compound, symmetry, case, theory, remark, result
polar orthorhombic (Pca21) ZrO2 with Sc on 3.12% of the cation sites and Cl on 1.56% of the anion sites, -, "stress-free, one quasi-random Zr31ScO63Cl cell, uniform polarization reversal with oxygen crossing the cation planes, through Pbcm", GGA-PBEsol, not checked against measurements, "ΔEsw (switching barrier) 119.8 meV per formula unit; ΔE between final and initial polarization states, E_final − E_initial, with dopants kept on their original sites 0.0 meV per formula unit; Ps along c (ΔP/2) 63.9 μC/cm2"
a-HfO2 terminated by OH at an areal density of 6.7 nm⁻², -, "band of the bend of OH bonded to two Hf (the 2nd highest in wavenumber of 5 such; one mode per cell) at the reacting site after the step O-H* + O-HfCl3* → (O)2HfCl2* + HCl (earlier: HfCl4 binds at O-H and loses Cl as HCl), in-plane cell area of 1.2 nm²", GGA-PBEsol, "such values missed their lab check in r2SCAN+rVV10; one small patch, and a learned potential made the glass; the product may have lower forms", harmonic wavenumber 875 cm^-1
"Ge(100)-(2×1), with one SH and one H on each dimer, and every SH on the same side of the row", -, "band of the Ge-S stretch of SH bonded to Ge (3 modes per cell) at the reacting site before the step S-H* + Hf(NMe2)4 → S-Hf(NMe2)3* + HNMe2, 1.3 nm² cell", r2SCAN+rVV10, not checked against measurements, per-cell infrared absorption intensity for light polarized normal to the surface 16 km/mol
first transition state in the aqueous oxidation of the Si-Si bond of Si(OH)3-SiH2PH2 (a cluster model of phosphorus-doped silicon) by HO2⁻, -, "3 further explicit waters, etchant at 1 mol/L, multistep oxidation; at this point: Si-O forms", B3LYP-D4/C-PCM, -, internuclear distance of the scissile Si–Si bond to the leaving group 2.331 Å; imag. freq. (abs. value) 91 cm^-1; incipient Si–O bond length 2.414 Å; bond angle between the attacking and departing groups 76 deg
bare Cu(111), -, "F atom (in F5Mo; bonded to Mo, and to Cu of the surface; F-Mo 1.94 Å, F-surface Cu 2.14 Å; one of 2 alike) of the adsorbed product of the step MoF6 → MoF5* + F*, coverage 1.14 per nm²", r2SCAN ΔSCF on r2SCAN+rVV10 geometries, "its lab check passed, but had no case like this; may be in another magnetic state; the product may have lower forms", "F 1s core-level binding energy (CLBE, Fermi-level reference, aligned to one measured peak) 683.24 eV"
reaction MoO2I2* + Si* → MoO2I* + SiI* on Mo(321) precovered with 5.4 Si per nm², -, in-plane cell area 1.11 nm², r2SCAN+rVV10//rev-vdW-DF2, the same calculation in rev-vdW-DF2 missed its lab check on clean surfaces' barriers; it may split as it lands, ΔE‡ from the separately adsorbed reactants 0.79 eV
CH2OH adsorbed on Ru(10-15) precovered with 0.6 cymene per nm², -, "1.69 nm² cell, cymene: p-cymene", RPBE//rev-vdW-DF2, the same calculation in rev-vdW-DF2 missed its lab check on clean surfaces; the search may have missed a lower arrangement of the layer, "formation energy referenced to gas-phase CH4, H2O and H2 1.26 eV"
first intermediate on the reaction profile for Si-O bond breaking in water with H3PO4 as the etchant (SiO2 represented by the Si(OH)F2-OSiH3 cluster), -, "1 further explicit water, etchant at 1 mol/L, associative path; at this point: adduct", B3LYP-D4/C-PCM, -, d(Si–O) for the bond to the leaving group 1.670 Å
amorphous In-Ga-Zn-O (In:Ga:Zn = 1:1:4), -, "O atom (bonded to 2 Ga and 1 Zn; 2.80 Å from the defect) at an O vacancy holding one H (charge +1; as H on metal; the missing O was bonded to 1 In, 1 Ga and 2 Zn; nearest metals Ga at 1.8 Å, Zn at 2.0 Å, In at 2.5 Å, Zn at 2.6 Å and Ga at 3.2 Å)", LAK on r2SCAN geometries, "such values missed their lab check; a learned potential made the glass; the sign means little, as η is near 1", nuclear quadrupole coupling constant C_Q of ¹⁷O 3.59 MHz
theta-Al2O3, -, "diffusion of interstitial Ni, path: the lowest for long-range travel along one line, charge 0", r2SCAN meta-GGA, not checked against measurements, "activation energy for migration under hydrostatic strain, volume change -1.5% 0.421 eV; activation energy for migration under hydrostatic strain, volume change +1.5% 0.450 eV; activation energy for migration under -2% biaxial strain in the (001) plane 0.361 eV; activation energy for migration under +2% biaxial strain in the (001) plane 0.507 eV; migration energy at -1% strain under uniaxial stress along [100] 0.442 eV; migration energy at +1% strain under uniaxial stress along [100] 0.426 eV"
interstitial H in amorphous In-Si oxide (In:Si = 14:1), -, mean over samples, r2SCAN + transition-state theory, "a learned potential made the glass; the activation energy is too high, to judge by measurements on In-Ga-Zn oxides", base-10 logarithm of the defect diffusivity in cm²/s at 100 °C in the +1 charge state -18.1; base-10 logarithm of the defect diffusivity in cm²/s at 200 °C in the +1 charge state -14.6; base-10 logarithm of the defect diffusivity in cm²/s at 300 °C in the +1 charge state -12.4; base-10 logarithm of the defect diffusivity in cm²/s at 400 °C in the +1 charge state -10.8
the reaction Hf(NH2)F3* + H* → Hf(NH2)F2* + HF* on Hf/N-terminated HfN(100), -, -, rev-vdW-DF2, "a lower path, on which other bonds change too, may exist; freeing the products takes more than this barrier; a much lower path may exist; the saddle is mainly another motion than the bond's breaking; a reactant or product has no intact minimum", Hf-F bond length in the transition state (breaking bond) 3.06 Å; transition-state F–H distance for the bond being formed 0.96 Å; magnitude of the imaginary frequency at the transition state in the rigid-slab approximation 212 cm^-1; q_Bader(ads) at the TS -0.49 e; zero-point vibrational energy correction to the forward reaction barrier 0.07 eV
GaP, F-43m, "recoiling Ga atom, bonded to 4 P, 144-atom cell at 0 K, kicked about 3° off [-1-1-1], 68° from pointing at a bonded neighbour, on a line that passes 2.1 Å from the P atom 4.0 Å ahead, one trajectory after a recoil of 9.95 eV", r2SCAN molecular dynamics, -, kinetic energy of the primary knock-on atom at 650.97 fs 0.05 eV
O3 W1, "P2_1/c, #14", Mn dopant on a W site, HSE06 hybrid DFT, less sure for a partly filled d or f shell; the host's gap is unsure; this method missed its lab check, (+1/−2) thermodynamic transition level above the valence band edge 1.53 eV; (+1/−2) thermodynamic transition level below the conduction band edge 1.64 eV
bare β-Si3N4(10-10), -, "surface Si atom (bonded to 3 N; 0.2 Å below the adsorbate-free surface's top heavy atom) beside reacted BCl3 (split into BCl2 (on N) and Cl (on Si)), coverage 0.76 per nm²", r2SCAN on r2SCAN+rVV10 geometries, other products may be lower, "Q_Bader of Si (ground state) 2.97 e; Bader charge on Si in the core-hole state, including the charge of the hole 2.81 e"
the reaction TiCp2* → Ti(Cp)* + (Cp)* on Si-terminated TiSi(210) (axes b < c < a), -, -, harmonic transition-state theory on RPBE//rev-vdW-DF2, DFT didn't follow the whole path, "log10 of the reverse rate constant in s⁻¹ at 300 °C, per site at unit coverages 3.7"